Relaxed structures from a DFT study of Co on Ga's site at the perfect basal screw dislocation in GaN (P63mc)

They can include metastable forms and reference structures, such as a clean host or a free molecule. Learned potentials proposed many of the starting structures, and made any amorphous part.

The defect in the dipole's cell (CoGa287N288, charge +2, net moment 2 μB), relaxed in r2SCAN:
576
Lattice="16.6421 -15.5336 1.5917 16.5744 15.5336 -1.592 0 0 12.7345" pbc="T T T"
N 23.27 7.453 -0.747
Ga 10.38 8.051 -0.579
Ga 21.434 8.111 -0.565
N 21.418 4.906 -0.498
N 12.222 7.434 -0.451
N 21.439 10.053 -0.515
Ga 12.222 5.487 -0.415
Ga 17.73 5.52 -0.378
N 17.743 7.462 -0.437
Ga 15.899 8.094 -0.402
N 15.908 10.041 -0.376
Ga 12.23 10.653 -0.426
Ga 17.744 10.689 -0.393
N 15.903 4.863 -0.343
N 17.744 12.636 -0.303
Ga 15.909 13.268 -0.251
N 12.204 2.258 -0.208
Ga 15.874 2.917 -0.201
Ga 17.716 0.327 0.014
N 15.91 -0.324 0.079
Ga 12.233 0.314 0.151
N 3.865 2.281 0.229
Ga 29.756 2.916 0.237
N 17.757 -2.907 0.299
Ga 15.914 -2.276 0.271
N 12.242 -2.919 0.366
Ga 21.482 -2.293 0.426
N 10.428 -0.323 0.359
N 26.028 2.253 0.388
Ga 10.41 -2.265 0.513
N 10.4 -5.495 0.631
Ga 7.609 2.903 0.577
N 7.613 4.853 0.639
Ga 26.056 5.505 0.597
Ga 23.308 -4.893 0.766
N 23.286 -2.937 0.85
Ga 24.235 2.921 0.809
Ga 24.204 8.102 0.83
Ga 6.702 -4.834 0.911
N 24.211 4.855 0.858
N 27.039 -5.538 1.026
N 6.692 -2.885 0.952
Ga 9.446 5.474 0.987
N 9.439 7.426 0.997
N 20.5 7.48 1.04
Ga 20.483 5.547 1.103
Ga 13.142 8.076 1.149
Ga 18.658 8.111 1.15
Ga 20.507 10.692 1.098
Ga 4.858 -2.261 1.175
Ga 27.057 -2.297 1.221
N 9.395 2.247 1.239
N 20.458 2.291 1.217
N 13.149 4.852 1.196
N 18.658 4.881 1.215
Ga 14.978 5.502 1.241
N 14.984 7.449 1.19
N 13.153 10.023 1.166
N 18.668 10.053 1.187
Ga 14.987 10.674 1.222
N 28.885 -2.932 1.293
Ga 6.645 0.357 1.326
Ga 18.615 2.939 1.333
N 14.994 12.622 1.327
Ga 18.665 13.275 1.297
N 4.842 -0.313 1.406
N 14.965 2.266 1.408
Ga 13.127 2.906 1.374
N 27.12 -0.346 1.495
N 32.556 -0.317 1.518
Ga 1.165 0.334 1.515
Ga 28.917 0.316 1.548
Ga 20.428 0.359 1.533
N 18.651 -0.321 1.622
Ga 14.98 0.319 1.657
N 15.01 -13.26 1.76
Ga 18.685 -12.607 1.777
N 13.167 -0.326 1.756
N 28.825 2.267 1.824
N 18.696 -10.657 1.93
Ga 15.014 -10.029 1.934
N 15.001 -2.913 1.879
Ga 13.162 -2.275 1.931
Ga 18.679 -2.279 1.879
Ga 9.444 0.318 1.944
Ga 4.798 2.931 1.861
N 13.173 -10.672 1.993
Ga 20.534 -10.022 2.022
N 15.003 -8.08 1.995
Ga 18.691 -7.442 2.019
N 18.694 -5.487 1.998
Ga 15.001 -4.863 1.98
N 20.523 -2.894 2.012
N 6.593 2.247 2.044
Ga 26.998 2.908 1.973
N 20.531 -8.071 2.121
Ga 13.164 -7.447 2.054
N 13.165 -5.5 2.059
Ga 20.532 -4.862 2.089
N 9.463 -2.901 2.146
N 9.463 -8.084 2.209
Ga 9.472 -4.847 2.235
N 26.984 4.851 2.157
Ga 6.664 5.486 2.224
Ga 24.245 -7.468 2.358
N 24.258 -5.509 2.372
N 23.269 7.455 2.437
N 7.633 -5.485 2.478
Ga 24.304 -2.379 2.466
Ga 7.641 -2.248 2.534
N 23.19 2.323 2.46
Ga 23.273 5.513 2.469
Ga 26.116 -4.916 2.613
N 10.39 4.845 2.615
Ga 10.38 8.052 2.606
Ga 21.433 8.113 2.619
N 24.533 -0.501 2.684
N 21.42 4.909 2.686
N 12.221 7.435 2.734
N 17.741 7.464 2.748
N 21.439 10.055 2.669
N 26.128 -2.98 2.76
N 3.926 -2.894 2.767
N 7.693 -0.308 2.758
Ga 23.042 0.49 2.842
Ga 10.375 2.901 2.83
Ga 21.359 2.99 2.765
N 15.902 4.864 2.842
Ga 12.223 5.487 2.769
Ga 17.728 5.522 2.806
Ga 15.898 8.095 2.783
N 15.907 10.041 2.81
Ga 12.229 10.652 2.757
Ga 17.742 10.69 2.792
Ga 29.804 -2.28 2.911
N 17.715 2.275 2.949
N 17.743 12.636 2.883
Ga 15.907 13.268 2.936
Ga 3.908 0.347 3.05
N 12.205 2.258 2.977
Ga 15.875 2.918 2.983
N 2.086 -0.31 3.082
N 29.831 -0.33 3.115
Ga 26.194 0.301 3.135
Ga 31.646 0.326 3.134
N 21.395 -0.315 3.177
Ga 17.715 0.329 3.194
N 17.765 -13.253 3.348
N 15.909 -0.323 3.263
Ga 12.234 0.315 3.336
Ga 15.936 -12.614 3.364
N 3.865 2.282 3.413
Ga 29.761 2.917 3.418
N 15.936 -10.665 3.514
Ga 17.773 -10.023 3.527
N 17.76 -2.905 3.48
Ga 15.916 -2.275 3.453
N 10.429 -0.323 3.543
N 21.464 -10.651 3.615
Ga 12.252 -10.031 3.605
N 17.768 -8.072 3.604
Ga 15.926 -7.444 3.586
N 15.928 -5.494 3.576
Ga 17.763 -4.86 3.576
N 12.243 -2.918 3.551
Ga 21.481 -2.294 3.603
N 26.028 2.243 3.569
N 12.235 -8.084 3.652
Ga 21.465 -7.448 3.727
N 21.47 -5.489 3.702
Ga 12.24 -4.863 3.655
Ga 10.411 -2.264 3.697
Ga 10.399 -7.44 3.788
N 10.4 -5.494 3.814
Ga 7.61 2.905 3.76
N 7.613 4.854 3.823
Ga 26.057 5.505 3.778
N 23.302 -8.091 3.925
Ga 23.312 -4.881 3.946
N 23.293 -2.916 4.021
Ga 24.235 2.917 3.993
N 24.211 4.852 4.041
Ga 24.205 8.105 4.012
Ga 6.702 -4.834 4.094
N 6.692 -2.884 4.136
N 27.037 -5.536 4.215
Ga 9.445 5.478 4.171
N 9.437 7.431 4.182
N 20.5 7.482 4.224
Ga 20.483 5.55 4.284
Ga 13.141 8.078 4.334
Ga 18.658 8.112 4.333
Ga 20.507 10.693 4.281
Ga 4.858 -2.261 4.359
Ga 27.055 -2.3 4.399
N 9.395 2.247 4.423
N 20.457 2.293 4.403
N 13.148 4.853 4.381
N 18.658 4.882 4.399
Ga 14.978 5.503 4.426
N 14.983 7.45 4.375
N 13.148 10.027 4.354
N 18.668 10.054 4.371
Ga 14.984 10.675 4.407
N 28.883 -2.934 4.476
Ga 6.645 0.357 4.51
Ga 18.616 2.941 4.515
N 14.985 12.624 4.513
Ga 18.665 13.275 4.481
N 4.842 -0.313 4.59
N 14.967 2.267 4.593
Ga 13.128 2.908 4.559
N 27.128 -0.351 4.669
N 32.553 -0.317 4.71
Ga 1.163 0.334 4.703
Ga 28.919 0.315 4.725
Ga 20.422 0.36 4.715
N 18.645 -0.32 4.804
Ga 14.983 0.319 4.842
N 15.015 -13.259 4.944
N 13.17 -0.326 4.941
Ga 18.685 -12.607 4.961
N 28.83 2.267 5.004
Ga 4.798 2.932 5.044
N 18.697 -10.655 5.114
Ga 15.016 -10.029 5.117
N 15.003 -2.912 5.063
Ga 13.163 -2.274 5.115
Ga 18.68 -2.277 5.06
Ga 9.443 0.319 5.128
Ga 27.006 2.91 5.146
N 13.176 -10.671 5.176
Ga 20.534 -10.019 5.205
N 15.004 -8.079 5.178
Ga 13.165 -7.446 5.236
Ga 18.691 -7.44 5.202
N 13.167 -5.499 5.242
N 18.694 -5.486 5.181
Ga 15.002 -4.862 5.164
N 20.524 -2.896 5.193
N 6.593 2.248 5.227
N 20.532 -8.067 5.304
Ga 20.532 -4.861 5.27
N 9.463 -2.9 5.33
N 26.987 4.853 5.337
N 9.463 -8.084 5.393
Ga 9.472 -4.846 5.418
Ga 6.664 5.489 5.407
Ga 24.243 -7.461 5.541
N 24.253 -5.498 5.555
Ga 24.301 -2.322 5.644
Ga 23.272 5.52 5.647
N 23.27 7.459 5.619
N 7.634 -5.483 5.662
Ga 7.641 -2.247 5.718
N 23.185 2.333 5.654
Ga 26.109 -4.902 5.794
N 24.504 -0.451 5.753
N 10.389 4.846 5.798
Ga 10.375 8.062 5.79
Ga 21.433 8.113 5.803
N 26.116 -2.965 5.942
N 7.692 -0.308 5.941
Ga 21.365 2.996 5.943
N 21.421 4.914 5.868
N 12.216 7.44 5.917
N 17.742 7.464 5.933
N 21.439 10.055 5.854
Ga 12.221 10.659 5.942
N 3.926 -2.893 5.951
Ga 10.375 2.902 6.013
N 15.904 4.865 6.027
Ga 12.22 5.491 5.953
Ga 17.73 5.522 5.99
Ga 15.899 8.096 5.967
N 15.908 10.042 5.993
Ga 17.743 10.69 5.976
Ga 29.793 -2.28 6.097
Ga 23.038 0.494 6.102
N 17.719 2.275 6.135
N 17.742 12.636 6.066
Ga 15.906 13.269 6.118
Ga 3.909 0.348 6.233
N 12.204 2.259 6.16
Ga 15.876 2.919 6.168
N 2.087 -0.31 6.266
N 21.37 -0.319 6.349
N 29.806 -0.329 6.31
Ga 26.148 0.303 6.271
Ga 31.632 0.325 6.323
Ga 17.721 0.33 6.378
N 17.765 -13.253 6.533
Ga 15.936 -12.614 6.549
N 15.915 -0.322 6.45
Ga 12.233 0.315 6.519
Ga 15.918 -2.275 6.638
N 3.865 2.282 6.597
Ga 29.757 2.915 6.603
N 15.936 -10.665 6.698
Ga 17.773 -10.023 6.71
N 12.243 -2.918 6.733
N 17.764 -2.902 6.665
N 10.428 -0.322 6.726
N 26.037 2.252 6.742
N 21.464 -10.649 6.798
Ga 12.255 -10.03 6.787
N 12.236 -8.083 6.835
N 17.768 -8.072 6.787
Ga 15.927 -7.444 6.769
N 15.929 -5.493 6.759
Ga 12.241 -4.863 6.838
Ga 17.764 -4.859 6.759
Ga 21.472 -2.287 6.783
Ga 21.466 -7.445 6.91
N 21.472 -5.482 6.886
Ga 10.411 -2.264 6.88
Ga 7.609 2.905 6.943
Ga 10.4 -7.438 6.969
N 10.401 -5.492 6.997
N 7.613 4.855 7.006
Ga 26.066 5.516 6.957
N 23.302 -8.087 7.107
Ga 23.311 -4.866 7.128
Ga 24.268 2.952 7.131
N 23.293 -2.89 7.205
N 24.218 4.872 7.219
Ga 24.205 8.105 7.196
Ga 6.702 -4.833 7.278
N 6.692 -2.884 7.319
N 27.026 -5.52 7.401
Ga 9.444 5.48 7.354
N 9.434 7.433 7.363
N 20.503 7.476 7.411
Ga 4.858 -2.261 7.542
Ga 20.489 5.543 7.468
Ga 13.14 8.081 7.516
Ga 18.659 8.11 7.518
N 13.148 10.03 7.533
Ga 20.507 10.694 7.465
Ga 27.03 -2.289 7.578
N 9.394 2.247 7.606
N 20.466 2.295 7.59
N 13.148 4.855 7.563
N 18.663 4.881 7.584
Ga 14.977 5.504 7.608
N 14.981 7.451 7.558
N 18.669 10.053 7.554
Ga 14.984 10.676 7.589
N 28.86 -2.922 7.664
Ga 6.646 0.358 7.693
Ga 13.127 2.909 7.741
Ga 18.615 2.941 7.701
N 14.984 12.625 7.694
Ga 18.665 13.276 7.664
N 4.843 -0.313 7.773
N 14.965 2.267 7.776
N 27.042 -0.334 7.86
N 32.552 -0.317 7.891
Ga 1.162 0.335 7.885
Ga 28.877 0.316 7.913
Ga 20.435 0.362 7.882
N 18.664 -0.319 8.001
Ga 14.981 0.32 8.025
N 15.011 -13.26 8.129
Ga 18.685 -12.606 8.145
N 13.168 -0.326 8.123
N 15.003 -2.913 8.246
Ga 18.681 -2.28 8.249
N 28.818 2.266 8.189
Ga 4.798 2.932 8.228
N 18.697 -10.655 8.298
Ga 15.014 -10.029 8.301
Ga 15.002 -4.863 8.347
Ga 13.163 -2.274 8.298
Ga 9.443 0.319 8.311
Ga 26.999 2.919 8.328
N 13.174 -10.672 8.361
Ga 20.534 -10.018 8.388
N 15.004 -8.08 8.361
Ga 13.164 -7.446 8.42
Ga 18.691 -7.442 8.386
N 13.166 -5.499 8.426
N 18.695 -5.486 8.364
N 20.527 -2.895 8.381
N 6.593 2.248 8.41
N 20.532 -8.065 8.486
Ga 20.532 -4.866 8.455
N 9.463 -2.9 8.513
N 26.985 4.857 8.52
N 9.466 -8.078 8.575
Ga 9.472 -4.846 8.602
Ga 6.664 5.488 8.589
Ga 24.241 -7.459 8.724
N 24.247 -5.492 8.738
N 7.634 -5.483 8.846
Ga 24.246 -2.333 8.848
N 23.258 2.299 8.801
Ga 23.283 5.516 8.835
N 23.27 7.455 8.804
Ga 7.642 -2.247 8.901
Ga 26.094 -4.887 8.98
N 10.389 4.846 8.98
Ga 10.375 8.062 8.968
Ga 21.435 8.114 8.986
N 21.44 10.055 9.037
N 3.926 -2.893 9.134
N 26.078 -2.921 9.129
N 24.362 -0.37 9.103
N 7.692 -0.308 9.125
Co 22.94 0.565 9.147
Ga 21.347 2.976 9.144
N 21.435 4.888 9.055
Ga 12.22 5.491 9.136
N 12.216 7.44 9.099
N 17.742 7.463 9.115
Ga 15.899 8.095 9.149
Ga 12.224 10.659 9.124
Ga 10.374 2.902 9.195
N 15.903 4.865 9.209
Ga 17.729 5.521 9.174
N 15.908 10.042 9.174
Ga 17.743 10.689 9.158
N 17.742 12.636 9.248
Ga 29.792 -2.276 9.277
N 12.204 2.258 9.343
N 17.716 2.274 9.316
Ga 15.907 13.269 9.299
N 2.087 -0.31 9.448
Ga 3.909 0.347 9.416
Ga 15.873 2.919 9.35
N 29.802 -0.325 9.478
Ga 26.149 0.345 9.498
Ga 31.629 0.325 9.499
N 21.449 -0.356 9.564
N 15.911 -0.324 9.63
Ga 17.715 0.33 9.563
N 17.764 -13.253 9.716
Ga 15.934 -12.614 9.732
Ga 12.233 0.315 9.702
N 17.76 -2.908 9.847
Ga 15.916 -2.276 9.821
N 3.865 2.282 9.78
Ga 29.753 2.916 9.787
N 15.935 -10.665 9.882
Ga 17.772 -10.024 9.894
N 15.927 -5.495 9.943
Ga 17.762 -4.863 9.943
N 12.242 -2.918 9.917
N 10.428 -0.323 9.91
N 26.029 2.262 9.932
N 21.463 -10.65 9.981
Ga 12.255 -10.029 9.972
N 12.235 -8.083 10.019
N 17.767 -8.073 9.97
Ga 15.925 -7.445 9.953
Ga 12.241 -4.863 10.022
Ga 21.47 -2.335 9.99
Ga 21.464 -7.448 10.095
N 21.47 -5.484 10.074
Ga 10.41 -2.265 10.064
Ga 7.609 2.904 10.126
Ga 26.06 5.506 10.145
Ga 10.4 -7.438 10.156
N 10.401 -5.493 10.182
N 7.613 4.854 10.189
N 23.302 -8.088 10.289
Ga 23.312 -4.88 10.323
N 23.292 -2.906 10.409
Ga 24.244 2.919 10.378
N 24.212 4.852 10.406
Ga 24.205 8.103 10.381
Ga 6.703 -4.833 10.462
N 6.692 -2.884 10.503
Ga 9.446 5.478 10.536
N 9.438 7.431 10.545
N 27.028 -5.519 10.57
N 20.502 7.475 10.588
Ga 20.507 10.693 10.648
Ga 4.858 -2.261 10.726
N 13.148 4.853 10.745
Ga 20.487 5.544 10.655
N 14.982 7.45 10.741
Ga 13.141 8.079 10.699
Ga 18.659 8.11 10.7
N 13.15 10.027 10.714
N 18.669 10.052 10.737
N 28.868 -2.924 10.841
Ga 27.04 -2.285 10.774
N 9.394 2.247 10.789
N 20.46 2.271 10.769
N 18.663 4.876 10.765
Ga 14.977 5.503 10.792
Ga 14.986 10.675 10.772
Ga 18.666 13.275 10.847
Ga 6.646 0.357 10.876
Ga 13.127 2.907 10.924
Ga 18.613 2.935 10.884
N 14.989 12.624 10.876
N 4.843 -0.313 10.956
N 27.075 -0.335 11.03
N 14.965 2.266 10.959
N 32.551 -0.316 11.069
Ga 1.162 0.334 11.066
Ga 20.423 0.34 11.108
Ga 28.894 0.317 11.092
N 18.648 -0.328 11.17
Ga 14.981 0.318 11.208
N 15.008 -13.259 11.311
Ga 18.685 -12.607 11.328
N 13.168 -0.326 11.307
N 15.002 -2.913 11.429
Ga 18.673 -2.286 11.433
N 28.819 2.266 11.373
Ga 4.798 2.931 11.411
N 13.173 -10.672 11.544
N 18.696 -10.656 11.481
Ga 15.014 -10.03 11.485
N 15.003 -8.081 11.545
N 18.69 -5.49 11.549
Ga 15.001 -4.863 11.531
Ga 13.162 -2.275 11.482
Ga 9.443 0.318 11.494
Ga 26.999 2.913 11.53
Ga 20.533 -10.021 11.572
Ga 13.164 -7.446 11.605
Ga 18.689 -7.444 11.57
N 13.166 -5.5 11.61
Ga 20.527 -4.873 11.647
N 20.516 -2.906 11.576
N 6.593 2.247 11.594
N 20.531 -8.069 11.67
N 9.462 -2.901 11.697
N 26.983 4.854 11.707
N 9.463 -8.084 11.76
Ga 9.472 -4.847 11.786
Ga 6.664 5.485 11.774
Ga 24.244 -7.466 11.908
N 24.255 -5.506 11.922
N 7.634 -5.485 12.029
N 23.193 2.346 12.005
Ga 23.272 5.511 12.022
Ga 24.308 -2.341 12.061
Ga 7.641 -2.248 12.085
Ga 26.112 -4.908 12.166
N 10.39 4.844 12.164
N 26.127 -2.974 12.316
N 3.926 -2.894 12.317
N 7.692 -0.308 12.309
Ga 23.045 0.493 12.301
Ga 21.361 2.988 12.318
N 24.519 -0.493 12.375
Ga 10.375 2.901 12.379
Ga 29.798 -2.279 12.46
N 17.716 2.272 12.5
N 2.087 -0.31 12.63
Ga 3.909 0.347 12.599
N 21.396 -0.314 12.721
N 29.812 -0.328 12.659
Ga 26.174 0.308 12.697
Ga 31.636 0.325 12.682
N 17.763 -13.253 12.899
Ga 15.934 -12.615 12.915
N 15.934 -10.666 13.065
Ga 17.772 -10.024 13.078
Ga 15.925 -7.445 13.137
N 15.926 -5.495 13.127
Ga 17.761 -4.863 13.129
N 21.463 -10.651 13.165
Ga 12.252 -10.03 13.156
N 12.234 -8.084 13.203
N 17.767 -8.073 13.156
Ga 12.24 -4.864 13.206
Ga 21.463 -7.454 13.279
Ga 10.398 -7.441 13.34
N 21.467 -5.497 13.256
N 23.303 -8.093 13.474
